{"formula": "YbBr2 (010)", "sg": "Pbcn, no. 60", "case": "slab thickness = 8.1 Å", "xc": "TM", "remark": "4f levels left out", "electron affinity χ [eV]": 2.8}
{"formula": "SrCuNiP2 (100)", "sg": "I-4m2, no. 119", "case": "slab thickness = 8.0 Å", "xc": "rMS-RPBEl", "remark": "doubtful: it includes the strain energy of another functional's geometry", "surface energy per unit area [J/m2]": 0.9}
{"formula": "Pt2Ag3", "sg": "R-3m, no. 166", "case": "Zn-for-Ag substitution (next to 6 Ag and 6 Pt), 1 out of 21", "xc": "BEEF-vdW", "remark": "doubtful: it includes the strain energy of another functional's geometry", "substitution energy [eV]": -0.7}
{"formula": "HfNbInC", "sg": "P-3m1, no. 164", "xc": "SevenNet-0 (machine-learned potential)", "mean atomic volume [Å^3/atom]": 17}
{"formula": "Sr3Ir2Ga4", "sg": "C2/m, no. 12", "case": "La-for-Sr substitution (15-fold site), 1 out of 12", "xc": "DFT-PBEsol", "density of states within about 0.4 eV of the Fermi energy [states/eV per atom]": 0.587}
{"formula": "V6AlGe", "sg": "Pm-3, no. 200", "case": "neutral Ge on the Al site, periodic cell with 32 atoms", "xc": "DFT-PBEsol", "density of states within about 0.4 eV of the Fermi energy [states/eV per atom]": 1.357, "total magnetic moment per cell [μB]": 0.000, "largest on-site spin moment [μB]": 0.000}
{"formula": "CuAgGa2Se4", "sg": "I-4, no. 82", "xc": "DFT-HSE06", "Debye characteristic temperature from elastic data [K]": 245.6}
{"formula": "ordered Ba0.25Ca0.75Al2", "sg": "P3m1, no. 156", "xc": "DFT-HSE06", "density of states within about 0.4 eV of the Fermi energy [states/eV per atom]": 0.410}